Formula  Symmetry  System  Functional  Remark  Result
corundum-type Mg₄Ta₂O₉  -  fluorine dopant on an oxygen site (FO), site 6f at 0.29 0 0.25  HSE  -  zero-phonon line energy E_ZPL for capture of a hole by the defect with charge 0 5.35 eV; relaxation energy for hole capture in charge state 0 1.41 eV; average phonon energy ⟨ħω⟩ for hole trapping at a defect of charge 0 70 meV; S (Huang–Rhys, lower bound) for h⁺ capture at q = 0 20.1; crossing-point barrier for nonradiative multiphonon hole capture by the center in charge state 0 2.75 eV; emission peak energy for radiative hole capture in charge state 0 3.94 eV
monoclinic C₇H₁₀N₂  P2₁/c, #14  carbon monovacancy (VC), site 4e at 0.24 0.66 0.52  r²SCAN+rVV10 with HSE06 band edges  further charges may be stable; From another starting structure this defect rearranged the whole cell, so a lower form exists, its energies are upper limits, and its levels may be wrong  zero-phonon line (ZPL) for electron capture at q = +1 3.95 eV; reorganisation energy λ for electron capture by a centre of charge +1 0.79 eV; photoluminescence peak energy for radiative recombination of a conduction-band electron with the defect in charge state +1 3.16 eV; full width at half maximum of the emission band at 300 K for electron capture at charge +1 0.74 eV
CsSbH2Cl8  P-1  H vacancy  r²SCAN+rVV10 with HSE06 band edges  -  zero-phonon line energy E_ZPL for capture of a hole by the defect with charge -1 2.23 eV; relaxation energy for hole capture in charge state -1 0.50 eV; average phonon energy ⟨ħω⟩ for hole trapping at a defect of charge -1 22 meV; S (Huang–Rhys, lower bound) for h⁺ capture at q = -1 22.1; crossing-point barrier for nonradiative multiphonon hole capture by the center in charge state -1 1.50 eV; emission peak energy for radiative hole capture in charge state -1 1.73 eV
SrBi6O4(PO4)4  P-1  Bi on Sr's site  r²SCAN with HSE06 band edges  -  zero-phonon line energy E_ZPL for capture of a hole by the defect with charge 0 3.79 eV; relaxation energy for hole capture in charge state 0 1.44 eV; average phonon energy ⟨ħω⟩ for hole trapping at a defect of charge 0 40 meV; S (Huang–Rhys, lower bound) for h⁺ capture at q = 0 35.8; crossing-point barrier for nonradiative multiphonon hole capture by the center in charge state 0 0.95 eV; emission peak energy for radiative hole capture in charge state 0 2.34 eV
triclinic Sr₂B₅O₉(OH)·H₂O  P1, #1  lithium dopant on a strontium site (LiSr), site 1a at 0.0 0.81 0.48  r²SCAN with HSE06 band edges  further charges may be stable  zero-phonon line (ZPL) for electron capture at q = 0 4.70 eV; reorganisation energy λ for electron capture by a centre of charge 0 1.81 eV; mean phonon energy Eph for capture of an electron by the 0 charge state 126 meV; classical barrier for electron capture by multiphonon emission at a center of charge 0 1.16 eV; photoluminescence peak energy for radiative recombination of a conduction-band electron with the defect in charge state 0 2.89 eV; full width at half maximum of the emission band at 300 K for electron capture at charge 0 1.13 eV
monoclinic SrYF₅  C2/c, #15  sulfur dopant on a fluorine site (SF), site 4e at 0 0.88 0.25  r²SCAN with HSE06 band edges  further charges may be stable  zero-phonon line (ZPL) for electron capture at q = 0 5.03 eV; reorganisation energy λ for electron capture by a centre of charge 0 1.63 eV; mean phonon energy Eph for capture of an electron by the 0 charge state 44 meV; lower bound on the HR factor for electron capture at charge 0 36.9; classical barrier for electron capture by multiphonon emission at a center of charge 0 1.77 eV; photoluminescence peak energy for radiative recombination of a conduction-band electron with the defect in charge state 0 3.40 eV
monoclinic AuAsO₄  C2/c, #15  nitrogen dopant on an oxygen site (NO), site 8f at 0.02 0.23 0.07  r²SCAN with HSE06 band edges  -  zero-phonon line energy E_ZPL for capture of a hole by the defect with charge -1 2.77 eV; relaxation energy for hole capture in charge state -1 1.16 eV; average phonon energy ⟨ħω⟩ for hole trapping at a defect of charge -1 34 meV; S (Huang–Rhys, lower bound) for h⁺ capture at q = -1 34.6; crossing-point barrier for nonradiative multiphonon hole capture by the center in charge state -1 0.56 eV; emission peak energy for radiative hole capture in charge state -1 1.61 eV
orpiment (arsenious sulfide)  P2₁/c, #14  sulfur monovacancy (VS), site 4e at 0.39 0.62 0.9  r²SCAN+rVV10 with HSE06 band edges  further charges may be stable  zero-phonon line (ZPL) for electron capture at q = +2 1.94 eV; reorganisation energy λ for electron capture by a centre of charge +2 0.76 eV; mean phonon energy Eph for capture of an electron by the +2 charge state 12 meV; lower bound on the HR factor for electron capture at charge +2 61.7; classical barrier for electron capture by multiphonon emission at a center of charge +2 0.46 eV; photoluminescence peak energy for radiative recombination of a conduction-band electron with the defect in charge state +2 1.18 eV
orthorhombic Y₄GeO₈  Pnma, #62  germanium-on-yttrium antisite defect (GeY), site 8d at 0.1 0.01 0.53  r²SCAN with HSE06 band edges  -  zero-phonon line energy E_ZPL for capture of a hole by the defect with charge -1 2.83 eV; relaxation energy for hole capture in charge state -1 1.39 eV; average phonon energy ⟨ħω⟩ for hole trapping at a defect of charge -1 52 meV; S (Huang–Rhys, lower bound) for h⁺ capture at q = -1 26.9; crossing-point barrier for nonradiative multiphonon hole capture by the center in charge state -1 0.37 eV; emission peak energy for radiative hole capture in charge state -1 1.44 eV
orthorhombic SrO₃  Aea2, #41  hydrogen at an interstitial site (Hᵢ)  r²SCAN with HSE06 band edges  -  zero-phonon line (ZPL) for electron capture at q = 0 3.68 eV; reorganisation energy λ for electron capture by a centre of charge 0 1.85 eV; photoluminescence peak energy for radiative recombination of a conduction-band electron with the defect in charge state 0 1.83 eV; full width at half maximum of the emission band at 300 K for electron capture at charge 0 0.89 eV
Sr2MgTeO6  C2/m  N on O's site, site 8j at 0.02 0.26 0.28  r²SCAN with HSE06 band edges  -  zero-phonon line energy E_ZPL for capture of a hole by the defect with charge -1 2.37 eV; relaxation energy for hole capture in charge state -1 1.13 eV; average phonon energy ⟨ħω⟩ for hole trapping at a defect of charge -1 53 meV; S (Huang–Rhys, lower bound) for h⁺ capture at q = -1 21.4; crossing-point barrier for nonradiative multiphonon hole capture by the center in charge state -1 0.34 eV; emission peak energy for radiative hole capture in charge state -1 1.24 eV
PdSeO3  P21/m  Er on Pd's site  r²SCAN+rVV10 with HSE06 band edges  further charges may be stable  zero-phonon line energy E_ZPL for capture of a hole by the defect with charge 0 1.70 eV; relaxation energy for hole capture in charge state 0 0.69 eV; average phonon energy ⟨ħω⟩ for hole trapping at a defect of charge 0 52 meV; S (Huang–Rhys, lower bound) for h⁺ capture at q = 0 13.4; crossing-point barrier for nonradiative multiphonon hole capture by the center in charge state 0 0.36 eV; emission peak energy for radiative hole capture in charge state 0 1.00 eV
monoclinic Sr₂BiScO₆  P2₁/c, #14  europium dopant on a strontium site (EuSr)  r²SCAN with HSE06 band edges  -  zero-phonon line energy E_ZPL for capture of a hole by the defect with charge 0 2.66 eV; relaxation energy for hole capture in charge state 0 0.54 eV; average phonon energy ⟨ħω⟩ for hole trapping at a defect of charge 0 54 meV; S (Huang–Rhys, lower bound) for h⁺ capture at q = 0 10.1; crossing-point barrier for nonradiative multiphonon hole capture by the center in charge state 0 2.08 eV; emission peak energy for radiative hole capture in charge state 0 2.12 eV
BaMg2Bi2  P-3m1  O on Bi's site  r²SCAN+rVV10 with HSE06 band edges  -  zero-phonon line (ZPL) for electron capture at q = +1 0.60 eV; reorganisation energy λ for electron capture by a centre of charge +1 0.18 eV; mean phonon energy Eph for capture of an electron by the +1 charge state 28 meV; lower bound on the HR factor for electron capture at charge +1 6.6; classical barrier for electron capture by multiphonon emission at a center of charge +1 0.24 eV; photoluminescence peak energy for radiative recombination of a conduction-band electron with the defect in charge state +1 0.42 eV
perovskite SrHfS3  Pnma  Nb on Hf's site  r²SCAN with HSE06 band edges  further charges may be stable  zero-phonon line energy E_ZPL for capture of a hole by the defect with charge 0 1.52 eV; relaxation energy for hole capture in charge state 0 0.31 eV; average phonon energy ⟨ħω⟩ for hole trapping at a defect of charge 0 39 meV; S (Huang–Rhys, lower bound) for h⁺ capture at q = 0 8.1; crossing-point barrier for nonradiative multiphonon hole capture by the center in charge state 0 1.18 eV; emission peak energy for radiative hole capture in charge state 0 1.21 eV
orthorhombic ordered Hg₀.₅Cd₀.₅S  Pmn2₁, #31  native sulfur interstitial (Sᵢ)  r²SCAN+rVV10 with HSE06 band edges  further charges may be stable  zero-phonon line (ZPL) for electron capture at q = +1 0.69 eV; reorganisation energy λ for electron capture by a centre of charge +1 0.46 eV; mean phonon energy Eph for capture of an electron by the +1 charge state 31 meV; classical barrier for electron capture by multiphonon emission at a center of charge +1 0.03 eV